DFT results

According to r2SCAN+rVV10, O-deficient, Ca-doped monoclinic Hf₀.₅Zr₀.₅O₂ (P21/c), 3.12% of cation sites holding Ca and 1.56% of O sites empty for charge neutrality (epitaxial constraint: polar phase (111), biaxial strain 0%, orientation of lowest energy for this phase, 1 SQS, Zr₁₆Hf₁₅CaO₆₃) (remark: the monoclinic phase is strongly distorted) has a mean Bader charge of Ca of 1.59 e, a mean Bader charge of Hf of 2.73 e, a mean Bader charge of Zr of 2.69 e and a mean Bader charge of O of -1.36 e.
At the r2SCAN+rVV10 level, polar orthorhombic (Pca21) ZrO2 with Ca on 3.12% of the cation sites and compensating vacancies on 1.56% of the O sites ((001) film at +3% biaxial strain, one quasi-random Zr31CaO63 cell) shows a mean Bader charge of Ca of 1.59 e, a mean Bader charge of Zr of 2.69 e and a mean Bader charge of O of -1.35 e.
According to r2SCAN+rVV10, monoclinic (P21/c) HfO2 with Ca on 3.12% of the cation sites and compensating vacancies on 1.56% of the O sites (clamped to the polar phase's (111) plane at -1% biaxial strain, in its own lowest orientation, one quasi-random Hf31CaO63 cell) (remark: the monoclinic phase is strongly distorted) has a mean Bader charge of Ca of 1.58 e, a mean Bader charge of Hf of 2.73 e and a mean Bader charge of O of -1.37 e.